DFT results

Se substituting for Cl in Ag2ClF2 in Fddd (1 in 6) was studied in SOGGA, where its density of states within about 0.4 eV of the Fermi energy equals 0.530 states/eV per atom. Within r2SCAN, Ti2Nb2C3N in R-3m, no. 166 is found to have a density of states within about 0.4 eV of the Fermi energy of 0.336 states/eV per atom. A neutral Bi vacancy defect (site 2 of 5) in Bi10Te3 in R-3m, no. 166 (periodic cell with 52 atoms) was studied in r2SCAN, where its density of states within about 0.4 eV of the Fermi energy equals 0.244 states/eV per atom. Sr3Ca5 in Cmmm, no. 65 was studied in r2SCAN+SOC, where its density of states within about 0.4 eV of the Fermi energy equals 1.125 states/eV per atom. Y2Cu3GaGe4 in P-4m2, no. 115 was studied in r2SCAN, where its density of states within about 0.4 eV of the Fermi energy equals 0.199 states/eV per atom. Within PBEsol, Ba3Hg10In in C2/m is found to have a density of states within about 0.4 eV of the Fermi energy of 0.490 states/eV per atom. Nb3Rh in Pm-3n, no. 223 was studied in PBEsol, where its density of states within about 0.4 eV of the Fermi energy equals 0.912 states/eV per atom. D019 WIr3 was studied in WC, where its density of states within about 0.4 eV of the Fermi energy equals 0.574 states/eV per atom. A neutral Pd vacancy in PdCu6 in R-3m (28-atom cell) was studied in LDA, where its density of states within about 0.4 eV of the Fermi energy equals 0.308 states/eV per atom. Sn5SiGe6 in P1, no. 1 was studied in r2SCAN, where its density of states within about 0.4 eV of the Fermi energy equals 0.080 states/eV per atom. Within PBEsol, LaY2Ga6 in P-31m, no. 162 is found to have a density of states within about 0.4 eV of the Fermi energy of 0.479 states/eV per atom. Within r2SCAN, an O-on-C substitution (site 2 of 3) in Ti6C5F in C2/m, no. 12 (on 1 of 20 sublattice sites) is found to have a density of states within about 0.4 eV of the Fermi energy of 0.327 states/eV per atom.